Computed values

TaMo2ReS8 (P2/m, monoclinic)
functional: LDA
density of states within about 0.4 eV of the Fermi level: 0.589 states/eV per atom

BaCu3Ru4O12 (Im-3, cubic)
functional: PBE
density of states within about 0.4 eV of the Fermi level: 0.746 states/eV per atom
spin polarisation near the Fermi level: 0.90 %
largest spin moment on one atom: 0.516 μB

W2NbMoGe2Si6 (Pm, monoclinic), +1% (001) biaxial strain
functional: r2SCAN+rVV10
density of states within about 0.4 eV of the Fermi level: 0.218 states/eV per atom

Ta6C5 (C2/m, monoclinic)
functional: PBEsol
density of states within about 0.4 eV of the Fermi level: 0.316 states/eV per atom

PbTiCSn (P3m1, trigonal), 8 GPa
functional: r2SCAN
density of states within about 0.4 eV of the Fermi level: 0.484 states/eV per atom

CsW2O6 (Fd-3m, cubic)
functional: PBE
density of states within about 0.4 eV of the Fermi level: 0.505 states/eV per atom

WMoGeSi3 (Pm, monoclinic), -2% (001) biaxial strain
functional: optB88-vdW
density of states within about 0.4 eV of the Fermi level: 0.168 states/eV per atom

EuBi3 (P4/mmm, tetragonal)
functional: r2SCAN
remark: doubtful
density of states within about 0.4 eV of the Fermi level: 0.859 states/eV per atom

GeSi9C4 (Cm, monoclinic)
functional: GFN1-xTB (tight binding)
density of states within about 0.4 eV of the Fermi level: 0.086 states/eV per atom

Ti3VS5Se3 (P3m1, trigonal), in the Mo3VS5Se3 lattice
functional: PBE
density of states within about 0.4 eV of the Fermi level: 0.472 states/eV per atom
spin polarisation near the Fermi level: -1.06 %
largest spin moment on one atom: 0.961 μB

BiSbPI (P3m1, trigonal)
functional: PBE+D3(BJ)
density of states within about 0.4 eV of the Fermi level: 0.397 states/eV per atom

PbSiGe2 (P3m1, trigonal), in the SnSiGe2 lattice
functional: PBE
density of states within about 0.4 eV of the Fermi level: 0.156 states/eV per atom

NbSeTe (P3m1)
functional: PBE+D3(BJ)
density of states within about 0.4 eV of the Fermi level: 0.753 states/eV per atom

Ba3TaTi2O9 (P4/mmm, tetragonal), under +1.12% shear between [100] and [001]
functional: PBE
remark: doubtful
density of states within about 0.4 eV of the Fermi level: 0.196 states/eV per atom

LaWSb3 (Pbcm, orthorhombic)
functional: LDA
density of states within about 0.4 eV of the Fermi level: 0.542 states/eV per atom

Mn2PtPd (Pmmm, orthorhombic), uniaxial strain ε = +2.4% along [100]
functional: PBEsol
remark: doubtful: the run may have ended in a false, metastable or unconverged electronic or spin state
density of states within about 0.4 eV of the Fermi level: 0.529 states/eV per atom

Hf3Ti5N8 (Pmmm, orthorhombic), uniaxial strain ε = -0.8% along [100]
functional: PBE
density of states within about 0.4 eV of the Fermi level: 0.417 states/eV per atom
energy relative to the unstrained cell: 1.260 meV/atom
uniaxial stress, positive in tension: -4.619 GPa

NbMo2ReS8 (P-6m2, hexagonal), -1% (0001) biaxial strain
functional: PBE+D3(BJ)
density of states within about 0.4 eV of the Fermi level: 0.400 states/eV per atom
spin polarisation near the Fermi level: 9.30 %
largest spin moment on one atom: 0.350 μB
energy relative to the unstrained cell: 2.831 meV/atom
mean in-plane stress, positive in tension: -2.223 GPa

LiLaVAs2 (Pmmm), no spin
functional: PBEsol
density of states within about 0.4 eV of the Fermi level: 0.906 states/eV per atom
energy relative to the ferromagnetic start: 207.3 meV per V atom

Ti2MoAlC2 (P6_3mc, hexagonal), 5 GPa
functional: PBE
density of states within about 0.4 eV of the Fermi level: 0.348 states/eV per atom

PbBiO3 (Pm-3m, cubic)
functional: r2SCAN
density of states within about 0.4 eV of the Fermi level: 0.136 states/eV per atom

Ta2Mo4Co7 (R3m, rhombohedral)
functional: r2SCAN
density of states within about 0.4 eV of the Fermi level: 0.996 states/eV per atom
spin polarisation near the Fermi level: -21.85 %
largest spin moment on one atom: 1.884 μB

WSnS2Te2 (Imm2), -1% biaxial strain in the (100) plane
functional: PBEsol
density of states within about 0.4 eV of the Fermi level: 0.455 states/eV per atom
energy relative to the unstrained cell: 0.929 meV/atom
mean in-plane stress, positive in tension: -0.466 GPa

NbTi3O8 (P2/m, monoclinic), ε_biax = +2% in the (010) plane, all other strains zero
functional: PBE
remark: doubtful
density of states within about 0.4 eV of the Fermi level: 0.354 states/eV per atom

WTiO4 (P21/c), -1% uniaxial strain along [100]
functional: PBEsol
density of states within about 0.4 eV of the Fermi level: 0.549 states/eV per atom

NbW3Se8 (Pmm2, orthorhombic), -3% [100] uniaxial strain, lateral dimensions fixed
functional: optB88-vdW
density of states within about 0.4 eV of the Fermi level: 0.272 states/eV per atom

WTi3O8 (C2/m, monoclinic), ε_biax = +2.25% in the (010) plane, all other strains zero
functional: PBE
density of states within about 0.4 eV of the Fermi level: 0.484 states/eV per atom
spin polarisation near the Fermi level: 27.72 %
largest spin moment on one atom: 0.392 μB
energy relative to the unstrained cell: 14.13 meV/atom
mean in-plane stress, positive in tension: 9.070 GPa

TaNbVN3 (P-6m2, hexagonal), P-6m2-ordered, unlike-pair fraction 14%
functional: r2SCAN
density of states within about 0.4 eV of the Fermi level: 0.118 states/eV per atom

iron selenide (Cmme, orthorhombic), 4 GPa
functional: r2SCAN
density of states within about 0.4 eV of the Fermi level: 0.444 states/eV per atom
largest spin moment on one atom: 2.521 μB

VMo3Se8 (Imm2, orthorhombic)
functional: r2SCAN+rVV10
density of states within about 0.4 eV of the Fermi level: 0.329 states/eV per atom

La5Sn3 (P6_3/mcm, hexagonal)
functional: revPBE
density of states within about 0.4 eV of the Fermi level: 1.085 states/eV per atom

HfTi6N7 (I4/mmm), +2% biaxial strain in the (001) plane
functional: PBEsol
density of states within about 0.4 eV of the Fermi level: 0.420 states/eV per atom
energy relative to the unstrained cell: 15.54 meV/atom
mean in-plane stress, positive in tension: 12.31 GPa